DFT results

formula & space group & case & functional & result \\
\hline
YCoSi2 & Cmcm & (131) surface, no spin & r²SCAN & surface energy 1.51 J/m² \\
Ra$_{4}$BaThMo$_{2}$O$_{12}$ & P$\bar{1}$ & - & HSE & calculated band gap 1.51 eV \\